DFT results

r2SCAN+rVV10 run on clean Cu(111) surface, surface Cu atom (bonded to 9 Cu, and to C of the adsorbate; 0.2 Å above the adsorbate-free surface's top heavy atom; one of 2 alike) beside the adsorbed product of the step W(CO)6 → W(CO)5* + CO*, at a coverage of 1.14/nm² (remark: the product may have lower forms) finished: shortest bond length Cu-Cu = 2.49 Å, longest bond length Cu-Cu = 2.62 Å, bond length Cu-C (to the adsorbate) = 2.45 Å